DFT results

At the MACE-MPA-0 (machine-learned potential) level, NbBAsO (space group P4/nmm) shows a softest optical mode frequency at q = 0 (negative if unstable) of -482.1 cm-1.